DFT results

Within rev-vdW-DF2, antimony replacing sulfur (site 4 of 7) in monoclinic NbW3S7Se (No. 8) (1 in every 14 substituted) is found to have an electronic density of states near the Fermi level (within about 0.4 eV) of 0.286 states/eV per atom. Thallium replacing aluminum in trigonal SrInAlGe2 (No. 156) (1 in every 9 substituted) was studied in mBEEF (remark: doubtful: it includes the strain energy of another functional's geometry), where its substitution energy equals 0.5 eV. Within HSE06, tellurium replacing selenium (site 2 of 7) in monoclinic Be3Cd2Zn2Se7 (No. 8) (1 in every 21 substituted) is found to have a theoretical widest band gap in the vicinity of the Fermi level of 2.221 eV and a theoretical gap between the highest occupied and lowest unoccupied levels of 2.221 eV. Within PBEsol, the (110) face of cubic NbCoNiAl (No. 216) (8.3 Å thin film) is found to have an electron work function of 4.4 eV. Within PBEsol, a neutral iron vacancy (7-fold site) in monoclinic Sc3Fe7Ga2 (No. 12) (36-atom supercell) is found to have an electronic density of states near the Fermi level (within about 0.4 eV) of 0.896 states/eV per atom, a spin polarization near EF of -10.96 %, a net magnetic moment of the simulation cell (spin only) of 28.29 μ_B and a maximum spin magnetic moment on a single atom of 1.808 μ_B. Within HSE06, the (110) surface of Pt2Ni5Ga2 (C2/m) (6.8 Å film) is found to have a theoretical band gap of 0.0 eV. Palladium replacing silicon in full-Heusler Co2FeSi (1 in every 8 substituted) was studied in r2SCAN, where its net magnetic moment of the simulation cell (spin only) equals 44.11 μ_B and its maximum spin magnetic moment on a single atom equals 3.015 μ_B. Pb substituting for Ti (3-fold site) in TiO (P-62m) (1 in 18) was studied in HSE06, where its substitution energy equals 5.6 eV. monoclinic Mg3Cd3Hg9P2Te13 (No. 8) (dopants on nearby sites) was studied in HSE06 (remark: doubtful: it includes the strain energy of another functional's geometry), where its energy of the pair relative to the two isolated defects equals -0.109 eV. The (10-11) face of rhombohedral W4Ni9 (No. 166) (3.9 Å thin film) was studied in r2SCAN, where its surface energy per unit area equals 2.7 J/m². Within HISS, the (11-20) surface of Co3Al4 (R3m) (6.8 Å film) (remark: doubtful: it includes the strain energy of another functional's geometry) is found to have a surface energy per unit area of 1.4 J/m². The (001) face of orthorhombic TiCuB (No. 63) (6.0 Å thin film) was studied in HSE06, where its electron work function equals 4.1 eV. The (010) surface of TiVO4 (P21/m) (3.7 Å film) was studied in TASK, where its magnetization M equals 0.2 μB per atom. Within PBEsol+D3(BJ), the (110) face of orthorhombic BaCd2 (No. 74) (11.0 Å thin film) is found to have an electron work function of 2.9 eV. Within PBEsol, Zr substituting for Hf in Hf2InN (P63/mmc) (1 in 16) is found to have a substitution energy of -0.2 eV. Within SevenNet-l3i5 (machine-learned potential), the (100) face of tetragonal Y5PtS4 (No. 139) (5.9 Å thin film) is found to have a surface energy per unit area of 0.9 J/m². A neutral barium self-interstitial in tetragonal Ba3Ge2Te6 (No. 139) (33 atoms per supercell, pure elements as reference) was studied in PBEsol, where its formation enthalpy equals -2.1 eV. Within PBEsol, the (110) face of tetragonal Zr4PtCu (No. 123) (9.3 Å thin film) is found to have an electronic density of states near the Fermi level (within about 0.2 eV) of 1.032 states/eV per atom. Oxygen replacing carbon in tetragonal SrMo2Si2C (No. 123) (1 in every 4 substituted) was studied in r2SCAN, where its substitution energy equals -3.0 eV. Gallium replacing tin in trigonal Pd2AgSn2 (No. 164) (1 in every 12 substituted) was studied in r2SCAN, where its a equals 4.578 Å, its c-axis lattice parameter equals 5.388 Å, its average distance from the dopant site to its 5 nearest neighbors equals 2.648 Å and its relative change in volume per atom equals -1.147 %. orthorhombic ordered In4GeSb2Se0.5S0.5 (No. 38) was studied in r2SCAN, where its volume per atom equals 32 Å³/atom. rhombohedral InGe6Te8 (No. 148) was studied in HSE06, where its electronic density of states near the Fermi level (within about 0.4 eV) equals 0.295 states/eV per atom. The (010) face of monoclinic Y3Co2Sn3 (No. 12) (10.8 Å thin film) was studied in MACE-MPA-0 (machine-learned potential), where its surface energy per unit area equals 1.4 J/m². The (11-20) face of rhombohedral VGaO2 (No. 166) (4.1 Å thin film) was studied in PBEsol, where its electronic density of states near the Fermi level (within about 0.2 eV) equals 0.432 states/eV per atom. In15NiSe16 (P3m1) was studied in r2SCAN+rVV10 (remark: doubtful: the moment doesn't fit the electron count, so bands are partly filled on this k-mesh), where its maximum spin magnetic moment on a single atom equals 0.925 μ_B. Within HSEsol, the (11-20) surface of Ca3N2 (P-3m1) (7.7 Å film) is found to have a theoretical Eg (direct) of 1.331 eV. As measured, bulk Ca3N2 (α, anti-bixbyite, Ia-3) has a band gap of 1.55 eV. The (010) face of monoclinic Li2NbO3 (No. 12) (4.4 Å thin film) was studied in r2SCAN, where its surface energy per unit area equals 1.9 J/m². Within HSE06, osmium replacing ruthenium in hexagonal Ru2B3 (No. 194) (1 in every 16 substituted) is found to have an electronic density of states near the Fermi level (within about 0.4 eV) of 0.148 states/eV per atom. Within HSE06, nickel replacing molybdenum in γ-molybdenum monocarbide (1 in every 18 substituted) is found to have a substitution energy of 3.8 eV. Within r2SCAN+D3(BJ)-ATM, a neutral gold vacancy (site 1 of 2) in tetragonal Pd12Au3Sb (No. 123) (32-atom supercell) is found to have an electronic density of states near the Fermi level (within about 0.4 eV) of 0.965 states/eV per atom. Within HISS, the (001) face of orthorhombic HfAs (No. 63) (17.5 Å thin film) is found to have an electronic density of states near the Fermi level (within about 0.2 eV) of 0.217 states/eV per atom. The (110) surface of AgInBi (F-43m) (4.8 Å film) was studied in HSE03 (remark: doubtful), where its electronic density of states near the Fermi level (within about 0.2 eV) equals 0.533 states/eV per atom.